Computed values

With HISS, we obtain for YMnFeGe2 (I-4m2) (+0.75% biaxial strain parallel to (001)) a calculated energy gap of 0.00 eV.
Calculations on MgYRh2Sn2 (P-3m1) with GGA-PBEsol yield a calculated energy gap of 0.00 eV.
Calculations on Ru2FeNiAl4 (P4mm) with r²SCAN yield a calculated energy gap of 0.00 eV.
Calculations on FePt5 (P4/mmm) with LDA yield a calculated energy gap of 0.00 eV.